First-principles data

GGA-PBEsol run on TiZr2Ru4Ge2Si2 (No. 71) finished: mean atomic volume = 15.5 Å³/atom
MS1 run on delafossite LaCuO2 (No. 166), +1.5% biaxial strain in the (11-20) plane finished: calculated E_g = 2.85 eV
GGA-PBEsol run on InGeTe2 (Fd-3m) finished: DOS within ~0.4 eV of E_F = 0.403 states/eV per atom, relative energy E_rel (reference: R-3m ordering) = 2.350 meV/atom
r2SCAN meta-GGA run on NiPtAl12 (P-1) finished: unit-cell edge length a = 4.804 Å, unit-cell parameter b = 5.616 Å, lattice constant c = 8.680 Å, crystallographic density D_x = 4.534 g cm⁻³, mean nearest-neighbour distance = 2.653 Å, shortest bond length from Ni to its first coordination sphere = 2.579 Å